Compound, Space group, Case, Theory, Remark, Substitution energy E_sub [eV]
Cs2PdH2, Pnnm, "Pt substituting for Pd, 1 in 6", vdW-DF3-opt1, doubtful: it includes the strain energy of another functional's geometry, -0.35